{"formula": "MoVSi2", "sg": "Pmm2, orthorhombic", "xc": "PET-OMAD-S (machine-learned potential)", "lowest zone-center optical phonon frequency (negative if imaginary) [cm⁻¹]": 155.3}
{"formula": "ordered Mg0.5Zn0.5O", "sg": "I4_1/amd, tetragonal", "case": "in the MgNiO2 lattice", "xc": "DFT-PBEsol", "remark": "without LO-TO splitting", "highest-frequency Γ mode without LO–TO splitting [cm⁻¹]": 529}
{"formula": "ordered ZnSe0.5Te0.5", "sg": "R3m, rhombohedral", "case": "+3% (0001) biaxial strain", "xc": "DFT-r2SCAN", "strain-induced change in total energy [meV atom⁻¹]": 15.02, "direction-averaged in-plane stress σ_ip (positive for tension) [GPa]": 3.104}
{"formula": "SnInYSrO6", "sg": "R3, rhombohedral", "xc": "DFT-r2SCAN", "ΔH_f [eV atom⁻¹]": -2.57}
{"formula": "zinc blende CdS", "case": "sheared by +4.5% between the [001] and [110] axes", "xc": "SCAN0", "theoretical lowest direct bandgap [eV]": 2.882, "experiment": "unstrained CdS (sphalerite, F-43m): band gap = 2.42 eV (298 K)"}
{"formula": "Cu2InAlSSe3", "sg": "P1", "xc": "DFT-PBEsol", "polycrystalline shear wave velocity [km s⁻¹]": 2.284, "Debye temperature from elastic wave velocities [K]": 273.3}
{"formula": "InSnRbCl6", "sg": "P312, trigonal", "xc": "DFT-PBEsol", "Hill-averaged shear modulus G_H [GPa]": 3.67, "Hill-averaged Young's modulus [GPa]": 10.08, "elastic modulus C11 [GPa]": 24.94, "elastic modulus C12 [GPa]": 19.58, "elastic modulus C13 [GPa]": 9.60, "elastic modulus C33 [GPa]": 11.27}
{"formula": "GdSeF", "sg": "P4/nmm, tetragonal", "xc": "DFT-HSE06", "directionally averaged hole effective mass (harmonic mean) [m_0]": 0.384, "maximum local spin moment [μ_B]": 6.992}